Simulation summary

At the r2SCAN on r2SCAN+rVV10 geometries level, intact adsorbed EtSH on adsorbate-free Ru (0001) facet (coverage = 0.99/nm2) (remark: at best metastable, as a reacted form is lower) shows a WF after adsorption of 3.94 eV.

According to r2SCAN on r2SCAN+rVV10 geometries, intact adsorbed AlEt3 on bare C54-phase TiSi₂(001) (coverage = 0.64/nm2) (remark: the thin slab distorts; the surface is metastable, as it has a lower form) has a WF after adsorption of 3.61 eV.

At the r2SCAN on r2SCAN+rVV10 geometries level, intact adsorbed EtOH on pristine TiN(100) (coverage = 0.86/nm2) shows a WF after adsorption of 2.33 eV.

According to r2SCAN on r2SCAN+rVV10 geometries, adsorbed atomic N on adsorbate-free W (110) facet (coverage = 0.88/nm2) has a WF after adsorption of 4.92 eV.

According to r2SCAN on r2SCAN+rVV10 geometries, reacted GeCl2 (split into Ge (on Cu) and 2 × Cl (on Cu)) on bare Cu(111) (coverage 1.14 per nm²) (remark: other products may be lower) has a WF after adsorption of 5.04 eV.

According to r2SCAN on r2SCAN+rVV10 geometries, reacted (benzene)(1,3-cyclohexadiene)ruthenium (split into C6H8Ru (on Mo and O) and C6H6 (with no bond to the surface)) on Mo(110), with half a layer of O in threefold hollows (2×1) (coverage 0.89 per nm²) (remark: other products may be lower) has a WF after adsorption of 4.03 eV.

At the r2SCAN on r2SCAN+rVV10 geometries level, intact adsorbed NO on bare Rh(111) (coverage 1.01 per nm²) shows a WF after adsorption of 5.40 eV.

At the r2SCAN on r2SCAN+rVV10 geometries level, intact adsorbed AsH3 on O-covered Ir(111) (0.25 ML, fcc sites, 2×2) (coverage = 0.98/nm2) shows a WF after adsorption of 4.88 eV.